Simulation summary

With HSE06 on r2SCAN geometries, we obtain for an H atom (neighbours Ga at 1.64 Å (which has 4 O), In at 2.07 Å (5 O); nearest O at 2.49 and 2.49 Å) at an O vacancy holding one H (charge 0; as H on metal; the missing O was bonded to 2 In, 1 Ga and 1 Zn; nearest metals Ga at 2.1 Å, In at 2.2 Å, Zn at 2.3 Å, In at 2.3 Å and Zn at 3.3 Å) in amorphous InGaZnO4 (remark: a learned potential made the glass; the structure isn't a minimum in HSE06; it may ionize in a larger cell; this form is never the stable one in HSE06) a s-orbital spin population in the atom's PAW sphere of 0.007 electrons.